DFT results

formula  symmetry  case  method  theoretical band-gap energy [eV]
ordered Sc$_{0.5}$Ga$_{0.5}$N  #12  +3% isotropic strain within the (001) plane  GGA-PBEsol  1.0
V$_{2}$CoNiSi$_{8}$  #160  +2% biaxial (0001) strain at constant perpendicular cell length  GGA-PBEsol  0.0